Calculated properties

At the r²SCAN+rVV10 level, Zr<sub>2</sub>PON (#186) shows an energy of formation of -2.27 eV per atom.

According to DFT (r2SCAN), the (001) ZrTiCr<sub>2</sub>Ge<sub>2</sub> surface (#129) has a surface energy of 1.57 J/m².

At the r²SCAN+U level, CaMn(PO4)2 (C2/m) shows a gain of the lowest order found, collinear or not, over the try's own of 0.0 meV per magnetic atom, a gain of a non-collinear order with the crystal held of 0.0 meV per magnetic atom, a gain of a non-collinear order over the lowest collinear one of 0.0 meV per magnetic atom, a gain of a non-coplanar order over the lowest flat or collinear one of 0.0 meV per magnetic atom, a lead of the lowest order, collinear or not, over parallel spins of 5 meV per magnetic atom and a magnetisation with spins free to turn of 0.00 T.

According to r²SCAN+U, Cu<sub>5</sub>Sc<sub>2</sub>AlF<sub>24</sub> (#10) has a volume of 16.3 Å³ per atom.

According to r²SCAN+rVV10, Li5Cd2In2Bi5 (C2/m) has a shear modulus of 14 GPa and a Young's modulus of 36 GPa.

According to r²SCAN+rVV10, CuMnVSe<sub>4</sub> (#6) has a largest atomic moment of 3.74 μB, a magnetisation of 0.42 T, a size of the spin polarisation at Fermi level of 85 % and a lead of parallel spins over the best other order of 44 meV per magnetic atom.

According to DFT (r2SCAN), Nb<sub>3</sub>Mn<sub>3</sub>AlSi<sub>2</sub> (#189) has a bulk modulus of 151 GPa.

According to DFT (r2SCAN), the (02-21) Hf<sub>2</sub>MnAl<sub>3</sub> surface (#166) has a work function of 3.91 eV.